DFT results

* K3MnBrF6 (P4/mbm, no. 127): r2SCAN+U cell volume per atom 19 Å³ per atom